## low cristobalite (SiO$_2$)
r2SCAN+D4 results
computed band gap: 6.24 eV
lab value: SiO2 (phase not stated): band gap = 9.1 eV (298 K)

## tetragonal ordered Cs$_{0.5}$Rb$_{0.5}$CaP (P4mm)
DFT (r2SCAN) results
lowest optical phonon frequency at Γ (imaginary shown as negative): 51.70 cm^-1
orientation-averaged phonon thermal conductivity at room temperature: 2.120 W m-1 K-1
lattice thermal conductivity perpendicular to the c axis at room temperature: 2.768 W m-1 K-1
κ$_L$ along the c axis at room temperature: 0.825 W m-1 K-1
mean phonon thermal conductivity κ$_{ph}$ at room temperature, excluding phonon-isotope scattering: 2.145 W m-1 K-1

## monoclinic VNi$_5$ (C2/m), uniaxially strained by +1% along [001]
DFT (r2SCAN) results
maximum first-shell bond length around nickel: 2.514 Å

## orthorhombic ordered Cs$_{0.75}$Rb$_{0.25}$Br (Cmmm), ε = +3% along [001], all other strain components zero
DD-RSH-CAM results
computed band gap: 7.55 eV

## rhombohedral MgZrO$_3$ (R$\bar{3}$c)
DFT (r2SCAN) results
volume per atom: 12.1 Å³ per atom

## hexagonal HfLi$_2$ (P6/mmm)
DFT (PBEsol) results
remark: without LO-TO splitting
highest phonon wavenumber at q = 0 (without LO–TO splitting): 388 cm^-1

## monoclinic CuAl$_6$ (C2/m)
MACE-MPA-0 (machine-learned potential) results
volume per atom: 15.7 Å³ per atom

## tetragonal HfInN$_2$ (P4/mmm)
DFT (r2SCAN) results
volume per atom: 12.4 Å³ per atom

## tetragonal TiMoPd (P4/nmm)
PET-OMAD-S (machine-learned potential) results
G$_{VRH}$: 69.35 GPa
Hill-averaged Young's modulus: 184.7 GPa
C$_{11}$: 264.9 GPa
C$_{12}$: 157.2 GPa
C$_{13}$: 141.7 GPa
C$_{33}$: 241.9 GPa

## tetragonal CaPbMo$_2$O$_8$ (I$\bar{4}$)
evGW@r2SCAN results
computed band gap: 5.42 eV

## tetragonal BeCdGeO$_4$ (I$\bar{4}$)
r2SCAN+D3(BJ) results
hole effective mass (harmonic mean over directions): 1.920 m_0

## orthorhombic BaCu$_2$P$_4$ (Fddd), in the unit cell of BaAu$_2$P$_4$
MACE-MPA-0 (machine-learned potential) results
lowest optical phonon frequency at Γ (imaginary shown as negative): -32.39 cm^-1

## cubic Hf$_3$Sn (Pm$\bar{3}$n)
DFT (r2SCAN) results
volume per atom: 21.6 Å³ per atom

## orthorhombic K$_2$OsO$_2$BrCl$_3$ (Fmm2)
hybrid DFT (HSE06) results
maximum zone-centre phonon frequency ω$_{max}$ of the modelled cell: 1002 cm^-1

## monoclinic NaAlS$_2$ (C2)
DFT (LDA) results
formation energy from the elements: -1.21 eV/atom

## cubic SrHfIrAl (F$\bar{4}$3m)
hybrid DFT (HSE06) results
volume per atom: 19.0 Å³ per atom

## trigonal Zr$_4$Si$_2$CN (P$\bar{3}$m1), (0001) in-plane biaxial strain of -1.5%
DFT (PBEsol) results
remark: without LO-TO splitting
highest phonon wavenumber at q = 0 (without LO–TO splitting): 594 cm^-1

## In2GaAl3As4Sb2 (Cm)
PET-OMat-S (machine-learned potential) results
formation energy from the elements: -0.23 eV/atom

## Zr2Nb2Cu (I4/mmm)
DFT (PBEsol) results
computed band gap: 0.00 eV

## cubic HfIrGa (F$\bar{4}$3m)
DFT (LDA) results
remark: without LO-TO splitting
highest phonon wavenumber at q = 0 (without LO–TO splitting): 168 cm^-1

## HfZrPt2Ga4 (Amm2)
DFT (r2SCAN) results
volume per atom: 16.7 Å³ per atom

## monoclinic ordered CuBS$_{0.5}$Te$_{1.5}$ (C2)
optPBE-vdW results
G$_{VRH}$: 39.65 GPa
Hill-averaged Young's modulus: 100.6 GPa
maximum zone-centre phonon frequency ω$_{max}$ of the modelled cell: 556.6 cm^-1
Poisson's ratio ν$_H$ in the Hill approximation: 0.268
speed of sound (longitudinal, polycrystalline): 4.660 km s⁻¹
aggregate shear-wave velocity V$_S$: 2.623 km s⁻¹

## D022 TaNi$_3$
PBEsol+DMFT results
largest persistent d-electron local moment in the paramagnet: 0.050 μ_B
largest instantaneous d-shell magnetic moment: 1.034 μ_B
quasiparticle mass enhancement: 1.190

## trigonal ordered W$_{0.5}$Mo$_{0.5}$S$_{0.5}$Se$_{1.5}$ (P3m1)
rVV10 results
lowest optical phonon frequency at Γ (imaginary shown as negative): 23.85 cm^-1